Simulation summary

N on O's site in amorphous InGaZnO4 of low density (5.24 g/cm³), at an O site originally bonded to Ga at 1.81 Å, Ga at 1.85 Å, Zn at 2.01 Å by DD-PBE0 (remark: a learned potential made the glass; not checked against measurements, and a related check on crystals missed; a single hole may be bound too weakly; one site in one model; may include the glass's own relaxation) => Ec − ε(0/+1) 1.84 eV, ε(0/+1) − Ev 1.90 eV